Simulation summary

- aluminum antimonide (AlSb) (F-43m, No. 216), Al-site Ge at the 30° Sb-core Shockley partial, Burgers vector 1/6⟨112⟩, line along ⟨110⟩, glide plane (111), core structure: glide set, with its core atoms paired along the line, one defect per 17.5 Å of line: HSE06 on r2SCAN geometries (remark: not checked against measurements) most stable charge state at the dislocation core with the Fermi level at mid-gap -1 e, most stable charge state in the bulk with the Fermi level at mid-gap 1 e, ε(+1/0) − E_VBM in the bulk 1.18 eV, ε(0/-1) − E_VBM in the bulk 1.50 eV
- titanium (Ti) (P63/mmc, No. 194), suspended (10-11)-oriented film, 0.67 nm in thickness,, 6 atomic layers, both faces Ti-terminated and cut 0.37 Å above the next layer: r²SCAN (remark: not checked against measurements; magnetic here, unlike the bulk, perhaps spuriously) E − E_bulk per atom at 0 K 0.644 eV/atom, energy relative to bulk, normalised to the nominal surface area (T = 0 K) 1.99 J m⁻²
- zinc-blende GeSi, substitutional Pt on the Si site, an ordered alloy, charge +1, spin 1/2, about C3v symmetry, nucleus: Ge with 4 Si at 2.40 Å, 6.01 Å from the atom with the most spin, mean of 3 alike: HSE (remark: sensitive to the k-mesh; the isotropic part lacks core polarization) germanium-73 hyperfine tensor eigenvalue closest to zero -5.18 MHz, ⁷³Ge A-tensor principal component (second largest in magnitude) -5.36 MHz, germanium-73 hyperfine interaction along the principal axis of strongest coupling -10.6 MHz
- 2-cation-layer free-standing (100) slab of α-PbO2-structured GeO2 (Pbcn), indexed on a 4.3 × 5.3 × 4.8 Å cell, bare: r2SCAN+rVV10 (remark: this method missed its lab check; the film left that phase as it relaxed, and what it became depends on the search) cation interlayer relaxation Δd_1,2 vs. bulk (counted from the surface inward, top and bottom averaged) -7.9 %
- quartz (silica) (P3221, No. 154), Ga-K pair (Ga_Si–K_i), in its lowest form at each charge: DD-r2SCAN (remark: depends on the cell's size; not checked against measurements) relaxation volume (charge state +1, electron reservoir at the VBM) 43.3 Å3, relaxation volume in charge state +1 with the Fermi level at the conduction band minimum 64.0 Å3
- short-circuited LaNiO3(001)/wurtzite GaN(0001)/LaNiO3(001) capacitor with NiO2-terminated electrodes, 8 cation planes thick, cubic perovskite LaNiO3 strained to fit the film, single domain, at the interface that the polarization points toward: r2SCAN+rVV10 (remark: not checked against measurements; an electrode reconstructed; an interface reacted) height of the first electrode layer above the film's outermost cations 1.98 Å, corrugation of the electrode plane nearest the film 0.58 Å, QTAIM charge per unit area on the closer half of the electrode -5.36 e/nm², Bader atomic charge averaged over the film's outermost N atoms -1.59 e, Δz_max of the film's N beyond its outermost cations -0.58 Å
- amorphous In-Ga-Zn-O (In:Ga:Zn = 3:2:1), Zn atom (neighbours O at 1.90, 2.05 and 2.08 Å; H at 1.66 Å; nearest metal Zn at 2.81 Å; 1.66 Å from the defect) at an O vacancy holding one H (charge -1; as H on metal; the missing O was bonded to 1 In, 1 Ga and 1 Zn; nearest metals In at 1.9 Å, Ga at 2.0 Å, Zn at 2.4 Å, In at 2.5 Å and Ga at 3.0 Å): HSE06 on r2SCAN geometries (remark: such values missed their lab check; a learned potential made the glass; it may ionize in a larger cell; metals trap two of the electrons, and in HSE06 such forms are almost never as stable as charge +1; includes a lasting rearrangement of the glass) ⁶⁷Zn C_Q 30.1 MHz, ηQ 0.49
- rock-salt-structured MgO with Mg-site Be substitution (8 in 16 f.u.), one quasi-random cell, stress-free: HSE06 on r2SCAN+rVV10 geometries (remark: not checked against measurements; the rock-salt cell is probably only metastable; the rock-salt cell is far from its ideal form) total energy referenced to 0.5 NaCl-type MgO plus 0.5 wurtzite-type BeO 351.5 meV per formula unit